Task: estimate the r²SCAN shifted to the HSE06 gap result for GdTbZn$_{2}$As$_{2}$O$_{2}$ (space group #99) (remark: 4f levels left out).
Answer: calculated onset above band gap 0.59 eV, onset of direct absorption at 10 per μm 2.74 eV, direct absorption at 589 nm 0.21 per μm and efficiency of an ideal solar cell 0.5 μm thick by direct absorption 13.3 %

Task: estimate the r²SCAN result for YPdGa$_{6}$ (space group #123).
Answer: electrons per atom (filled shells, Y 4d) 2.0, band centre from the Fermi level (filled shells, Y 4d) -2.73 eV, electrons per atom (filled shells, Pd 4d) 9.2, band centre from the Fermi level (filled shells, Pd 4d) -4.20 eV, electrons per atom (filled shells, Ga 4s) 1.0 and band centre from the Fermi level (filled shells, Ga 4s) -7.13 eV

Task: estimate the r²SCAN result for tetragonal Bi2Ni2Nd (space group P4/nmm).
Answer: width of hyperbolic range 0.00 eV and mean interband ε2 from 800 to 2500 nm 35

Task: estimate the r²SCAN+U+rVV10 result for C8H18N2O12Se2V2 (space group P-1).
Answer: log moment slope with log volume 0.10 and hydrostatic bulk modulus 21.9 GPa